First-principles data

CaTl3 (Pm-3m, No. 221), r2SCAN-relaxed structure | r2SCAN+SOC + Boltzmann transport with a constant mean free path (remark: not checked against measurements) | three-axis-averaged transverse orbital Δρ/ρ(0) at Bℓ = 100 T nm (ℓ the mean free path) 1.1 % | three-axis-averaged transverse orbital Δρ/ρ(0) at Bℓ = 1000 T nm (ℓ the mean free path) 25 % | longitudinal Lorentz-force magnetoresistance Δρ/ρ_0 (three-axis mean, B × mean free path = 100 T nm) 0.28 % | longitudinal Lorentz-force magnetoresistance Δρ/ρ_0 (three-axis mean, B × mean free path = 1000 T nm) 5.2 %